Calculated properties

r²SCAN+rVV10 predicts that C6H9GdO9 (P21, #4) has a theoretical least direct gap of 4.62 eV.